Computed values

## CdSnO2 (space group Pmm2), at 4 GPa
HSE06+D3(BJ) results
computed direct band gap: 1.319 eV

## orthorhombic Cs2ZnSi (space group Cmcm, orthorhombic), under biaxial strain of -1% in the (001) plane
HSE results
computed direct band gap: 1.000 eV
harmonic average of the effective mass of holes over crystal directions: 0.647 m₀
elastic strain energy: 0.592 meV atom⁻¹
avg. in-plane stress (+ = tension): -0.249 GPa